First-principles data

compound & case & theory & remark & result \\
\hline
perovskite-phase BaTiO₃ with Na occupying 1 of the Ba sites and F occupying 1 of the O sites in 8 formula units & most stable arrangement identified, P1 cell fully relaxed at 0 GPa & r²SCAN+rVV10 & not checked against measurements; functionals give different space groups & average bond length d_av of Ba 2.820 angstrom; shortest bond distance involving barium 2.731 angstrom; effective coordination number (ECoN) of Ba 11.9; maximum displacement d_max of Ba from its ideal site 0.12 angstrom; average bond length d_av of Na 2.746 angstrom; shortest bond distance involving sodium 2.525 angstrom \\
perovskite BaTiO3 with 2 Nd for Ba and 1 Ba vacancy in 8 formula units & lowest arrangement found, stress-free, space group P4mm & r²SCAN+rVV10 & not checked against measurements & average bond length d_av of Ba 2.803 angstrom; shortest bond distance involving barium 2.720 angstrom; effective coordination number (ECoN) of Ba 11.8; maximum displacement d_max of Ba from its ideal site 0.09 angstrom; average bond length d_av of Nd 2.632 angstrom; shortest bond distance involving neodymium 2.531 angstrom \\
BaZrO₃ in the perovskite structure with 1 vacant Zr site and 2 vacant O sites for every 8 formula units & cell relaxed to zero stress, most favorable configuration found, in space group Pm & r²SCAN+rVV10 & not checked against measurements & average bond length d_av of Ba 2.924 angstrom; shortest bond distance involving barium 2.744 angstrom; effective coordination number (ECoN) of Ba 10.3; maximum displacement d_max of Ba from its ideal site 0.31 angstrom; average bond length d_av of Zr 2.077 angstrom; shortest bond distance involving zirconium 1.869 angstrom \\